CdZn$_{3}$O$_{4}$ (P3m1), (11-20) facet, t$_{film}$ = 8.2 Å by PBE+D3(BJ) → EA 4.85 eV